formula; space group; system; functional; remark; result
Cs₃Tl₂GaO₆; C2/m; -; DD-PBE0; -; computed band gap E_g 2.59 eV
FeCo₃Pd₂; P3̄m1; (101̄0)-oriented surface, 9.0 Å thin film; HSEsol; doubtful: it includes the strain energy of another functional's geometry; specific surface energy 1.75 J/m2
Ge3Si11C2; P1; N substituting for C (next to 4 Si), 1 in 4; r2SCAN meta-GGA; -; substitution energy -0.96 eV
Co₂PtNi₂Al₅; P4/mmm; (110)-oriented surface, 6.0 Å thin film; r2SCAN+rVV10; -; computed band gap E_g 0.00 eV